Calculated properties

Q: What does r²SCAN+rVV10 with HSE06 band edges give for 1L WSi2N4 on a Mo(111) electrode (remark: this method failed a lab check: a barrier's change between two contacts, against spectra)?
A: The n-type Schottky barrier is 0.240 eV and the p-type Schottky barrier is 2.45 eV.

Task: estimate the r²SCAN+rVV10 with HSE06 band edges result for monolayer WSSe (Se side down) on Mg(0001) (remark: this method failed a lab check: a barrier's change between two contacts, against spectra).
Answer: n-type Schottky barrier 0.642 eV and p-type Schottky barrier 1.29 eV

Task: estimate the r²SCAN+rVV10 with HSE06 band edges result for the MnSb(10-11)/MgTe(10-10) interface (remark: this method failed a lab check: a barrier's change between two metals on one substrate).
Answer: n-type Schottky barrier 1.36 eV and p-type Schottky barrier 1.75 eV

Q: What does r²SCAN+rVV10 with HSE06 band edges give for Na(110)/Hf-terminated SrHfO3(101)?
A: The n-type Schottky barrier is 0.957 eV.

Task: estimate the r²SCAN+rVV10 with HSE06 band edges result for the Zr2Si(211)/CaO(100) interface, coincidence cell 2 (remark: this method failed a lab check: a barrier's change between two metals on one substrate).
Answer: n-type Schottky barrier 1.55 eV and p-type Schottky barrier 3.76 eV

In experiments on Cu on GaSb, the Schottky barrier for electrons is 0.47 eV (300 K, n-type; average where reported values spread).
Task: estimate the r²SCAN+rVV10 with HSE06 band edges result for the Cu(111)/GaSb(111)B interface, coincidence cell 3 (remark: this method failed a lab check: a barrier's change between two metals on one substrate).
Answer: n-type Schottky barrier 0.599 eV and p-type Schottky barrier 0.0153 eV

Task: estimate the r²SCAN+rVV10 with HSE06 band edges result for the Sb(01-15)/V2O5(001) interface (remark: this method failed a lab check: a barrier's change between two metals on one substrate).
Answer: n-type Schottky barrier 0.363 eV and p-type Schottky barrier 2.47 eV

Q: What does r²SCAN with HSE06 band edges give for the Ho/CdSe(0001) contact (remark: this method failed a lab check: a barrier's change between two contacts on one III–V crystal; this method failed a lab check: a barrier's change between two nitrides or other such compounds on Si or Ge; 4f levels left out)?
A: The n-type Schottky barrier is -0.647 eV and the p-type Schottky barrier is 2.06 eV.

Task: estimate the r²SCAN+rVV10 with HSE06 band edges result for the YGe3(010)/MgO(100) interface, coincidence cell 2 (remark: this method failed a lab check: a barrier's change between two metals on one substrate).
Answer: n-type Schottky barrier 1.57 eV and p-type Schottky barrier 5.12 eV

Q: What does r²SCAN+rVV10 with HSE06 band edges give for the RuAl(110)/BaZrO3(110) interface, coincidence cell 2 (remark: this method failed a lab check: a barrier's change between two metals on one substrate)?
A: The n-type Schottky barrier is 0.721 eV and the p-type Schottky barrier is 3.96 eV.

Q: What does r²SCAN+rVV10 with HSE06 band edges give for Im-3m W(100) on Fm-3m NaF(100), fit 2 (remark: this method failed a lab check: a barrier's change between two metals on one substrate)?
A: The n-type Schottky barrier is 1.99 eV and the p-type Schottky barrier is 6.84 eV.

Task: estimate the r²SCAN+rVV10 with HSE06 band edges result for the Hf(10-11)/SrHfO3(001) interface (remark: this method failed a lab check: a barrier's change between two metals on one substrate).
Answer: n-type Schottky barrier 0.834 eV and p-type Schottky barrier 4.91 eV

Task: estimate the r²SCAN with hybrid band edges result for a film of Al2Ba2O5 on GaN (remark: a learned potential made the glass; this method failed a lab check: barrier for electrons).
Answer: conduction band discontinuity (Al2Ba2O5 relative to GaN) 1.71 eV

Q: What does r²SCAN+rVV10 with HSE06 band edges give for the AlB2(10-12)/MgSb2O6(001) interface (remark: this method failed a lab check: a barrier's change between two metals on one substrate)?
A: The n-type Schottky barrier is -0.0773 eV and the p-type Schottky barrier is 3.35 eV.

Q: What does r²SCAN+rVV10 with HSE06 band edges give for the HfC(100)/AlN(11-20) interface (remark: this method failed a lab check: a barrier's change between two metals on one substrate)?
A: The n-type Schottky barrier is 3.17 eV and the p-type Schottky barrier is 2.48 eV.

Q: What does r²SCAN+rVV10 with HSE06 band edges give for the Pt(100)/Lu2O3(100) interface (remark: this method failed a lab check: a barrier's change between two metals on one substrate)?
A: The n-type Schottky barrier is 2.86 eV and the p-type Schottky barrier is 2.85 eV.